Calculated properties

## rutile TiO2 supercell (8 formula units) with 3 Ga and 3 Ta substituting for Ti atoms, one quasi-random cell, stress-free, space group Imm2
HSE06 on r²SCAN+rVV10 geometries results
remark: not checked against measurements
computed band-gap energy: 3.84 eV

## H interstitial in a metal–insulator–metal stack of amorphous Al2O3 with W(110) electrodes, 1.1 Å from the electrode's outer plane at interface 1, 8.8×10¹³ per cm²
LAK results
remark: one site in one model; not checked against measurements
formation energy at the Fermi energy of the electrode, using the H2 molecule as the chemical potential reference: -0.71 eV